Simulation summary

| Compound | Case | Theory | Defect formation enthalpy ΔH_f [eV] |
|---|---|---|---|
| CuPt-ordered GaInSb2 | neutral Sb self-interstitial (Sb_i), pure-element reservoirs, 28-atom supercell | PBEsol | 2.13 |
| BiSbTe3 | neutral Bi antisite on the Sb site (BiSb) in a sheet, pure-element reservoirs, 20-atom supercell | PBEsol | -0.24 |